Calculated properties

the splitting of surface-bound N2O into surface-bound NO and N on the rhodium (111) surface already carrying 1.9 ethylcyclopentadienyl ligands per square nanometer (cell cross-section 1.57 nm^2) was studied in optB88-vdW//rev-vdW-DF2 (remark: not checked against measurements), where its energy of reaction with all species adsorbed separately equals -1.61 eV.
the formation of Al* and N(CH3)2* from Al(N(CH3)2)* over the Al-terminated (10-11) facet of Ni2Al3 was studied in rev-vdW-DF2 (remark: this method puts whole depositions too far uphill), where its energy of reaction with all species adsorbed separately equals -0.52 eV.
the reaction AlH(CH3)* → Al(CH3)* + H* on Al/Ru-terminated RuAl(110) was studied in rev-vdW-DF2 (remark: this method puts whole depositions too far uphill), where its energy of reaction with all species adsorbed separately equals 0.09 eV.
*CH3OH → *CH2OH + *H on Mo(321) predosed with chlorine to 7.2 atoms nm⁻² (cell cross-section 1.11 nm^2) was studied in r2SCAN+rVV10//rev-vdW-DF2 (remark: not checked against measurements), where its energy of reaction with all species adsorbed separately equals -0.03 eV.
the reaction cyclo[CCCCHCH]* → CCHCHCC* on Al-terminated D023-ZrAl3(110) was studied in rev-vdW-DF2 (remark: not checked against measurements), where its energy of reaction with all species adsorbed separately equals 0.28 eV.
The reaction Sn-O + HCl → Sn-Cl + H-O of one molecule with one Sn-O bond in amorphous phase of SnO2 (averaged over 3 representative bonds) was studied in rev-vdW-DF2 on r2SCAN+rVV10 geometries (remark: the same calculation in r2SCAN+rVV10 missed its lab check on reaction energies; a learned potential made the glass; the search is unsure in glasses with a metal; many such bonds gave no path; at some sites the attacked bond doesn't fully break; at some sites it includes a lasting rearrangement of the glass), where its product-state energy with the free molecule plus empty glass as the zero of energy (negative = more stable) equals 2.42 eV.
Within RPBE//rev-vdW-DF2, the reaction Si2H6* + F* → SiH3SiH2* + HF* on Si-terminated IrSi(011) (axes b < a < c) precovered with 5.1 F per nm² (cell cross-section 1.57 nm^2) (remark: not checked against measurements; an adsorbed state may be short-lived; it may split as it lands; the surface itself rearranges; the layer rearranges into a higher form than its reference, and a lower one may exist; a bond is so stretched that an adsorbate may be little more than its pieces) is found to have an energy of reaction with all species adsorbed separately of -1.24 eV.
Within optB88-vdW//rev-vdW-DF2, the reaction N2H4* → 2 NH2* on Ir(111) precovered with 1.9 (EtCp) per nm² (1.61 nm² cell) (remark: not checked against measurements) is found to have an energy of reaction with all species adsorbed separately of -0.93 eV.
the elementary step Co(PF3)4* + * → Co(PF3)3* + PF3* on Co(0001) was studied in rev-vdW-DF2 (remark: this method puts whole depositions too far uphill; a bond is so stretched that an adsorbate may be little more than its pieces; a ligand is bound by another atom than usual), where its energy of reaction with all species adsorbed separately equals -1.74 eV.
Within r2SCAN+rVV10, the reaction OH* → O* + H* (ligand's decomposition on a metal; following H2O → OH* + H) on bare Cu(111) (0.88 nm² cell) (remark: not checked against measurements) is found to have a reaction energy of 0.64 eV and a reaction energy for forming the product at the most favorable site found of 0.57 eV.
Within RPBE//rev-vdW-DF2, the reaction Si3H8* → SiH3SiHSiH3* + H* on Si-terminated tetragonal WSi2(112) precovered with 14.5 Si per nm² (1.24 nm² cell) (remark: not checked against measurements; the surface itself rearranges; the layer rearranges into a lower form than its reference; an adsorbed state may be short-lived; the search may have missed a lower arrangement of the layer) is found to have an energy of reaction with all species adsorbed separately of -1.19 eV.
Within rev-vdW-DF2 on r2SCAN+rVV10 geometries, the reaction Ti-O + HCl → Ti-Cl + H-O of one molecule with one Ti-O bond in amorphous phase of SrTiO3 (at a representative 2.12 Å Ti–O bond, attacked Ti coordinated by 5 O, leaving O by 2 Ti and 2 Sr at 97°, 100° and 134° to the bond) (remark: the same calculation in r2SCAN+rVV10 missed its lab check on reaction energies; a learned potential made the glass; other bonds change too; the search is unsure in glasses with a metal; the molecule falls apart with no barrier) is found to have a product-state energy with the free molecule plus empty glass as the zero of energy (negative = more stable) of 0.01 eV.
Within rev-vdW-DF2, the reaction H2* → 2 H* on Al-terminated γ-TiAl(110) precovered with 4.4 N(CH3)2 per nm² (cell cross-section 1.37 nm^2) (remark: not checked against measurements) is found to have an energy of reaction with all species adsorbed separately of -1.54 eV.
Within optB88-vdW//rev-vdW-DF2, the decomposition of N(CH3)2* to CH3NCH2* + H* over silicon-terminated Mo3Si(110) with preadsorbed carbon (8.9 atoms/nm²) (cell cross-section 1.35 nm^2) (remark: not checked against measurements; the surface itself rearranges; may include a further rebuilding of the surface) is found to have an energy of reaction with all species adsorbed separately of 0.46 eV.
Within HSE06-D3(BJ)//r2SCAN+rVV10, the reaction O-H* + (O)2SiCl2* → (O)3SiCl* + HCl (later ligand exchange; following O-H* + SiCl4 → O-SiCl3* + HCl and then O-H* + O-SiCl3* → (O)2SiCl2* + HCl; the grafted Si is bonded to two O of the surface) on hydroxylated α-Al2O3(0001) surface bearing 15.3 bridging OH per nm² (slab area 1.37 nm² per cell) (remark: not checked against measurements) is found to have a ΔE_rxn (to separated products) of 0.65 eV, a ΔEr to the adsorbed state, before desorption of 0.17 eV and a desorption energy of the gaseous byproduct of 0.48 eV.
Within optB88-vdW//rev-vdW-DF2, the reaction AlH(CH3)2* → Al(CH3)2* + H* on Al-terminated θ-CuAl2(001) precovered with 2.2 hfac per nm² (1.83 nm² cell, hfac: hexafluoroacetylacetonate) (remark: this method puts whole depositions too far uphill; the layer rearranges into a lower form than its reference; the layer has a lower arrangement that the search missed; the search may have missed a lower arrangement of the layer) is found to have an energy of reaction with all species adsorbed separately of 0.28 eV.
Hf(NH)Cl4(ad) → Hf(HCl)NCl3(ad) on HfN(100) (Hf/N-terminated) was studied in rev-vdW-DF2 (remark: this method puts whole depositions too far uphill), where its energy of reaction with all species adsorbed separately equals 2.29 eV.
Within rev-vdW-DF2, the reaction Pt(CH3)2(CO)2* + O* → Pt(CH3)2(CO)* + CO2* on the Pt(111) surface (remark: this method puts whole depositions too far uphill) is found to have an energy of reaction with all species adsorbed separately of -0.40 eV.
The reaction La-O + H2O → La-OH + H-O of one molecule with one La-O bond in amorphous phase of La2O3 (one representative bond of length 2.34 Å between the attacked La (bound to 7 O) and the departing O (bound to 4 La, at 96°, 102° and 102° to the bond)) was studied in r2SCAN+rVV10 (remark: this method missed its lab check on reaction energies; a learned potential made the glass; other bonds change too; the search is unsure in glasses with a metal; the attacked bond doesn't fully break; the search may have missed a lower form), where its product-state energy with the free molecule plus empty glass as the zero of energy (negative = more stable) equals -0.53 eV.
Within rev-vdW-DF2//r2SCAN+rVV10, the etch step *Ru + *I → RuI(g) (the Ru is an adatom, and takes I from the terrace) on Ru(0001) with 1.0 I/nm² on the terrace (1.01 nm^2 surface supercell) (remark: not checked against measurements; its electronic state is in doubt; the open-shell product is less sure) is found to have a net reaction energy after product desorption of 6.28 eV and a desorption energy of the product molecule of 5.86 eV.
The reaction N-Si(SiCl3)Cl2* + NH2 → N-Si(SiCl3)Cl(NH2)* + Cl (ligand's substitution by a radical; following N-H* + Si2Cl6 → N-Si(SiCl3)Cl2* + HCl; the grafted Si is bonded to one NH of the surface; SiCl3 = trichlorosilyl) on β-Si3N4(0001) with 6.0 NH2 and 6.0 NH per nm² (1.50 nm² cell) was studied in HSE06-D3(BJ)//r2SCAN+rVV10 with a CCSD(T) cluster correction (remark: not checked against measurements), where its E_rxn (non-interacting reactants to non-interacting products) equals -0.06 eV.
the reaction SiH3CH3* → CH3* + SiH3* on Ru/Si-terminated CsCl-type RuSi(110) precovered with 2.1 tmm per nm² (0.97 nm² cell, tmm: trimethylenemethane) was studied in r2SCAN+rVV10//rev-vdW-DF2 (remark: not checked against measurements; it may split as it lands), where its energy of reaction with all species adsorbed separately equals 0.43 eV.
Within HSE06-D3(BJ)//r2SCAN+rVV10, the reaction NH* → N* + H* (decomposition of an adsorbed fragment; the group's H moves to a surface Ge atom that is bonded to its site) bridging neighbouring atoms of two dimers in one row (Ge and Ge) on otherwise clean germanium (001)-(2×1) surface (periodic surface cell, 2.56 nm²) (remark: not checked against measurements; the surface rearranged as it relaxed) is found to have a reaction energy of 1.14 eV.
Within r2SCAN on r2SCAN+rVV10 geometries, the reaction Si-O + H2S → Si-SH + H-O of one molecule with one Si-O bond in PSG with a 1:8 P:Si atomic ratio (modeled as Si32P4O74) (for cleavage of one 1.63 Å bond selected for a low transition-state energy, where the attacked Si has 4 O neighbors and the departing O has 2 Si neighbors, with an Si–O–Si angle of 127°) (remark: the same calculation in r2SCAN+rVV10 missed its lab check on reaction energies; the glass is a bond-switching model) is found to have a product-state energy with the free molecule plus empty glass as the zero of energy (negative = more stable) of 0.82 eV.